Simulation summary

crystal; space group; system; functional; remark; result
Ag11CuSn4; Fmm2; -; GGA-PBE; -; formation energy from the elements -0.01 eV per atom
Mg2ZnO3; P-3m1; -; revPBE+U+D4; doubtful; direction-averaged hole mass m_h (harmonic mean) 1.723 m0
Ni2CN; P4/mmm; -; r²SCAN; -; frequency of the lowest Γ-point optical mode (negative values denote imaginary frequencies) -388.8 1/cm
MnVO4; Cmcm; +3% [100] uniaxial strain; DFT-LDA; -; "length of lattice vector a 5.649 Å; b-axis lattice constant 8.002 Å; unit-cell edge length c 5.595 Å; ρ 4.462 g/cm^3; average nearest-neighbor distance 1.743 Å; distance from manganese to the closest atom in its first coordination shell 1.855 Å"
ZrSe2; P21/c; -; rVV10; -; "Voigt–Reuss–Hill shear modulus 27.78 GPa; aggregate Young's modulus Y (VRH) 70.44 GPa; Hill-averaged Poisson ratio 0.268; polycrystalline longitudinal sound velocity 3.932 km/s; S-wave velocity of the polycrystalline material 2.214 km/s"
PbSn3O4; -; sheet; vdW-DF-cx; doubtful; E_vac − E_CBM 2.51 eV
In2AlAs3; Pm; -; MACE-MPA-0 (machine-learned potential); -; Debye temperature Θ_D from the average sound velocity 246.3 K
In4PSb3; Cm; -; PET-OMAD-S (machine-learned potential); without LO-TO splitting; ω_max(Γ) 279 1/cm